Calculated properties

We ran r²SCAN on V3NiPt4 (space group Pmmm) and found that its net magnetization is 0.00 μB per atom.